RuRhAl (space group I4mm), on the lattice of RuCuAl / DFT (LDA) / density of states within about 0.2 eV of the Fermi energy 1.418 states/eV per atom / ⟨v_F⟩ 2.171 10⁵ m/s
YH, sheet / DFT-PBEsol / density of states within about 0.2 eV of the Fermi energy 0.858 states/eV per atom
C15 YIr2, -0.5% biaxial strain in the (001) plane / DFT-PBEsol / density of states within about 0.2 eV of the Fermi energy 0.603 states/eV per atom / E_strained − E_unstrained 0.856 meV atom⁻¹ / avg. in-plane stress (+ = tension) -1.582 GPa
tr6-CaSi2 / DFT-PBEsol / density of states within about 0.2 eV of the Fermi energy 0.176 states/eV per atom
Ba2RuTaO6 (space group P4/mmm), +3.6% biaxial strain in the (001) plane / DFT (r2SCAN) / density of states within about 0.2 eV of the Fermi energy 0.245 states/eV per atom / spin polarisation in the vicinity of the Fermi level -75.98 % / largest local magnetic moment (spin contribution) 0.880 Bohr magnetons
TaW2 (space group I4/mmm, tetragonal) / DFT-PBEsol / density of states within about 0.2 eV of the Fermi energy 0.382 states/eV per atom / ⟨v_F⟩ 8.004 10⁵ m/s / orientationally averaged unscreened plasma frequency 6.922 eV / Drude ħω_p (ab-plane component) 7.085 eV / intraband plasma energy for polarisation parallel to the c axis 6.583 eV / (ρλ)_avg over directions 9.552 10⁻¹⁶ Ω m²
FeI2, sheet, +1.2% biaxial strain in its plane / PW91 / density of states within about 0.2 eV of the Fermi energy 1.129 states/eV per atom / spin polarisation in the vicinity of the Fermi level -99.94 % / largest local magnetic moment (spin contribution) 3.311 Bohr magnetons / E_strained − E_unstrained 1.493 meV atom⁻¹ / mean normal membrane stress (tension positive) 0.489 N/m
alpha-Zr, +2% uniaxial strain along [11-20], other dimensions held / DFT-PBE / density of states within about 0.2 eV of the Fermi energy 1.046 states/eV per atom / ⟨v_F⟩ 3.205 10⁵ m/s / E_strained − E_unstrained 3.807 meV atom⁻¹ / uniaxial stress σ (positive in tension) 2.670 GPa
FeCoPdNi (space group Pmmm), -3% uniaxial strain along [010] / BLYP / density of states within about 0.2 eV of the Fermi energy 0.692 states/eV per atom / spin polarisation in the vicinity of the Fermi level -61.92 % / largest local magnetic moment (spin contribution) 2.901 Bohr magnetons
rock-salt TiN (space group Fm-3m) / DFT-PBE / density of states within about 0.2 eV of the Fermi energy 0.423 states/eV per atom / ⟨v_F⟩ 7.045 10⁵ m/s
BaSrNbPbO6 (space group Pmmm, orthorhombic) / DFT (r2SCAN) / density of states within about 0.2 eV of the Fermi energy 0.053 states/eV per atom
CdSiSb2 (space group P3m1, trigonal), on the lattice of CdSiBi2 / DFT (LDA) / density of states within about 0.2 eV of the Fermi energy 0.452 states/eV per atom / ⟨v_F⟩ 3.728 10⁵ m/s